Calculated properties

Crystal	Space group	System	Theory	Remark	Result	experimental value
TaWSe4	-	sheet	DFT-LDA	-	near-Fermi-level density of states (DOS, window half-width ≈ 0.2 eV) 0.580 states/eV per atom	-
Ti3SnO8	C2/m	-	r2SCAN meta-GGA	-	average volume per atom 11 Å3/atom	-
LaAgO₂	P6₃/mmc	-	SevenNet-l3i5 (machine-learned potential)	-	average volume per atom 20 Å3/atom	-
In10P8SbAs	Pm	-	GGA-PBE	-	ρ_calc 4.770 g/cm^3; mean nearest-neighbour distance 2.594 Å; cell length a 7.414 Å; b 4.272 Å; c lattice constant 17.68 Å; lattice parameter β (conventional cell) 98.06 degrees	-
Sr₃ZrHfTiO₉	Amm2	+1.5% biaxial strain in the (100) plane	DFT-LDA	-	average volume per atom 13 Å3/atom	-
YAsSe₂Te₂	P6̄m2	-	PET-MAD-S 1.6 (machine-learned potential)	doubtful: it includes the strain energy of another functional's geometry	formation energy per atom -0.6 eV atom⁻¹	-
Ga₂Al₃N₄As	R3m	-	GGA-PBE	-	average volume per atom 13 Å3/atom	-
CuSnO₂	P4mm	-	r²SCAN+rVV10	without LO-TO splitting	highest phonon wavenumber at q = 0 (without LO–TO splitting) 576 1/cm	-
Sc₂GaN₃	Immm	-	GGA-PBE	-	ρ_calc 5.084 g/cm^3; mean nearest-neighbour distance 2.190 Å; cell length a 3.139 Å; b 4.509 Å; c lattice constant 9.309 Å; mean distance d_avg of the 6 nearest atoms from the Ga site 2.204 Å	-
MgCuZn	Imma	+3% uniaxial strain along [100]	GGA-PBEsol	-	average volume per atom 15 Å3/atom	-
Bi4SSe5	-	sheet	PBE0@PBE	-	calculated minimum direct band gap 2.433 eV	-
CoPtAl2	Pmc21	-	GGA-PBE	doubtful: it includes the strain energy of another functional's geometry	formation energy per atom -0.6 eV atom⁻¹	-
27R-silicon carbide	R3m	+3% biaxial strain in the (0001) plane	HSE06 hybrid DFT	-	calculated band gap 2.7 eV	unstrained SiC (phase not stated): band gap = 3.3 eV
SnAs₂Se₂Te₂	-	nanosheet	r2SCAN meta-GGA	doubtful	ionization potential (IP) 4.8 eV	-
CoNiSn2	Pmm2	-1.2% uniaxial strain along [100]	GGA-PBE	-	maximum first-shell Co–neighbour separation r_max 3.052 Å; avg. transverse strain ε_T 0.517 %	-
HfZrTi2O8	C222	+3% uniaxial strain along [010], other dimensions held	r2SCAN meta-GGA	doubtful	harmonic mean of the directional hole effective masses 3.266 m₀	-